Computed values

rev-vdW-DF2 predicts that a single Co adatom on Si(111), with one CH3 on each top Si atom (unreacted with the surface) (remark: the same calculation in r2SCAN+rVV10 missed its lab check; an atom lies within the surface) has a binding energy against the free atom (positive if bound) of 3.60 eV.